Computed values

When a (11-20)-oriented surface of SrCaBr4 (R-3m) (7.8 Å slab) is calculated with DFT-PBE, the surface energy is 0.21 J/m2.